Calculated properties

Calculations on an Ir interstitial (Irᵢ) in monoclinic hafnium oxide (#14) (total spin moment of 2 μB in the +5 charge state and 1 μB in the +4 charge state) with DD-r²SCAN (remark: an unsure charge correction; the host also self-traps holes; such barriers missed their lab check, and real ones can be far lower) yield an Eb,p (classical, CC diagram, q = +4 before capture) of 0.07 eV and an activation barrier for capture of a hole at charge +4, Marcus model of 0.08 eV. Calculations on the recoil ejection of Al from the surface of bare AlN(10-10) (kick along the outward normal to the Al atom, which has 3 Al-N bonds to the surface and lies 0.21 Å below the highest atom, 0.93 nm² cell at 0 K) with r²SCAN+rVV10 on r²SCAN geometries (remark: not checked against measurements) yield an energy to remove a neutral Al atom to infinity without relaxation of 11.90 eV. With LAK on r²SCAN geometries, we obtain for heavily Ge-doped 4H-SiC (P6_3mc) with 6.25% substitution on the C sublattice (3.0×10²¹ cm⁻³) (periodically repeated neutral dopants, h site coordinated by 4 Si, r2SCAN lattice constants of the pristine host, site symmetry 3m, no SOC) (remark: not checked against measurements; another form is close in energy, and other methods may prefer it; the valence band edge is ill-defined) a calculated mean energy of the second-lowest impurity band in the gap (above the valence band edge) of 0.82 eV, a calculated bottom of the second-lowest impurity band in the gap (above the valence band edge) of -0.12 eV, a calculated top of the second-lowest impurity band in the gap (above the valence band edge) of 1.56 eV, a filling of the second-lowest impurity band in the gap of 100 %, a share on Ge of the second-lowest impurity band in the gap of 35 % and a share on Ge's neighbors of the second-lowest impurity band in the gap of 28 %. Calculations on the reaction H2* + I* → HI* + H* on N/Ti-terminated TiN(100) with RPBE//rev-vdW-DF2 (remark: not checked against measurements) yield a reaction energy with each species adsorbed separately of 1.84 eV.